Simulation summary

1. gas-phase DEA reaction ZrO₂ + e⁻ → ZrO⁻ + O: ωB97M-V//ωB97X-D3(BJ) (remark: not checked against measurements) thermochemical threshold energy at 0 K 5.27 eV
2. [Zn(C₄H₄O₆)(OH)(H₂O)₃]⁻ dissolved in water, distorted trigonal bipyramidal, singlet, ligand bound by 1 carboxyl O, protonated at alcohol O ×2; ligand, in any protonation state: L-tartrate: B3LYP-D4/C-PCM with no outer waters O-H bond length of the most positive H 0.971 Å, zero-point energy 465.7 kJ/mol, coordination number of Zn 5
3. Cl_O defect in a-In-Zn-O (In/Zn = 1/2), nearest neighbors of the original O atom: Zn (2.02 Å), In (2.09 Å), In (2.13 Å), Zn (2.22 Å): DFT-r2SCAN (remark: a learned potential made the glass; not checked against measurements; one site in one model; may include the glass's own relaxation; the ion has left its site, so it's more like an interstitial near a neutral vacancy; in a larger cell the conduction band may take its electrons) transition level below conduction band (+1/-1) -0.43 eV
4. clean Si(001)-2×1, with one Ge atom just under the site, reaction SiH2Cl2(g) → SiHCl2* + H* (dissociative adsorption) at the two atoms of one dimer (bare Si and bare Si), 2.36 nm² cell: RPBE//r²SCAN+rVV10 (remark: r2SCAN+rVV10 missed its lab check on barriers) activation barrier (from the adsorbed state) 0.18 eV, transition-state energy (relative to the separated reactants) 0.36 eV, reverse barrier 2.00 eV, overall barrier (largest rise from any state to a later one) 0.36 eV
5. oxygen vacancy in 3:1:2 amorphous In-Ga-Zn oxide (In:Ga:Zn cation ratio), 168-atom supercell, sample 5, EF at the CBM, referenced to ½O₂: HSE06 (relaxed in HSE06) (remark: a learned potential made the glass; not checked against measurements; the highest saddle's energy is only estimated) lowest formation energy plus long-range migration barrier (charge +2) 3.14 eV
6. N₂H₄* + I* → NH₂NH* + HI* on TiN(100) (N/Ti termination): harmonic transition-state theory on rev-vdW-DF2 (remark: this method missed its lab check on barriers) log10 of the backward rate constant in s⁻¹ (300 °C, per site at unit coverages) 13.0
7. monoclinic HfO2 (P21/c), Si on Hf's site next to Sn on Hf's site, charge 0, C1 symmetry, local vibrational mode: the 3rd highest of 3: DFT-r2SCAN (remark: its lab check passed, but had no case like this; may lie within the host's longitudinal optical band) harmonic wavenumber 842 cm-1, harmonic wavenumber (³⁰Si in place of ²⁸Si at the defect's Si) 834 cm-1
8. GB diffusion of Ge in the Σ5 (310)[001] symmetric tilt GB of fcc Cu: DFT-r2SCAN (remark: this method missed its lab check) migration barrier of the pair of substitutional Ge and a vacancy on Cu sites (along [001]) 0.69 eV, migration barrier of the pair of substitutional Ge and a vacancy on Cu sites (along [1-30]) 0.87 eV, migration barrier of the Ge interstitial or interstitialcy (along [001]) 0.51 eV, migration barrier of the Ge interstitial or interstitialcy (along [1-30]) 0.91 eV
9. rutile GeO2 (P42/mnm), As on Ge's site, charge +1, no free-carrier scattering, 1e20 defects/cm³, averaged over directions: r²SCAN + T-matrix and Boltzmann transport (remark: this method missed its lab check on dopants that give free carriers; the defect's scattering is probably a little low; the change in the bonds probably reaches beyond the atoms calculated) lattice thermal conductivity at 200 K 89.9 W/(m K), lattice thermal conductivity at 400 K 36.0 W/(m K), lattice thermal conductivity at 600 K 22.6 W/(m K)
10. a parallel bilayer of InSe in AbbA BccB stacking, sites lettered from the bottom, anions in capitals, in an applied vertical field D/ε0, positive upward, atoms held fixed, steps are vacuum above minus below, without the applied field's own drop: rev-vdW-DF2 (remark: not checked against measurements) electrostatic potential step at -2 V/nm -2977.7 mV, electrostatic potential step at -1 V/nm -1493.2 mV, electrostatic potential step at -0.4 V/nm -603.0 mV, electrostatic potential step at 0 V/nm -9.4 mV, electrostatic potential step at 0.4 V/nm 584.1 mV, electrostatic potential step at 1 V/nm 1474.3 mV
11. IrCl(PF₃)₂⁻(g) → IrCl(PF₃)⁻(g) + PF₃(g): ωB97M-V//ωB97X-D3(BJ) (remark: not checked against measurements; far from the other functionals; includes a large, rough spin-orbit shift) dissociation energy at 0 K 1.40 eV
12. moly disilicide (I4/mmm), C11b phase, sheared on the (110) plane in the [11̄1] direction at a fixed hydrostatic pressure of −2 GPa, remaining stresses relaxed, stress and strain measured from the hydrostatically loaded crystal: DFT-r2SCAN strain enthalpy (at 1.4% shear strain) 1.6 meV/atom, strain enthalpy (at 3.5% shear strain) 9.8 meV/atom, strain enthalpy (at 7% shear strain) 38.7 meV/atom, strain enthalpy (at 10.5% shear strain) 85.5 meV/atom, strain enthalpy (at 14% shear strain) 147.6 meV/atom, strain enthalpy (at 17.5% shear strain) 222.0 meV/atom
13. wurtzite GaN with Ca on 8.33% of the cation sites and Hf on 8.33% of the cation sites, stress-free, one quasi-random Ga40Ca4Hf4N48 cell: DFT (LDA) (remark: the same calculation in HSE06 missed its lab check) calculated band gap (counting any defect levels) 1.8 eV
14. gas-phase dissociation InH2(OEt) → InH(OEt) + H: r²SCAN-D4//ωB97X-D3(BJ) (remark: not checked against measurements) bond dissociation energy at 0 K 2.80 eV
15. amorphous gallium zinc oxide with an atomic Ga:Zn ratio of 5:1, Ga atom (neighbours O at 1.84, 1.89, 1.95, 2.01 and 2.02 Å; nearest metal Ga at 2.81 Å; 4.15 Å from the defect) at an O vacancy (charge +1; the missing O was bonded to 2 Ga and 2 Zn; nearest metals Ga at 1.8 Å, Zn at 2.0 Å, Zn at 2.2 Å, Ga at 2.3 Å and Ga at 3.2 Å): DFT-r2SCAN (remark: a learned potential made the glass; this form is never the stable one in HSE06) net s spin on the atom (in its PAW sphere) 0.005 electrons, net p spin on the atom (in its PAW sphere) 0.005 electrons, net d spin on the atom (in its PAW sphere) 0.001 electrons
16. the aqueous cleavage of the Si-C bond of Si(OH)3-CH2SiH3 (a cluster model of SiC or SiCO) by acid hydrolysis with H3O⁺, no further explicit waters, etchant at 1 mol/L, direct path with no adduct: B3LYP-D4/C-PCM (remark: this method missed its lab check; with so few waters the separated reactants lie too high, so the etchant seems too reactive) Gibbs energy rise at 25 °C (between the two points that set ωB97M-V's barrier) 130.6 kJ/mol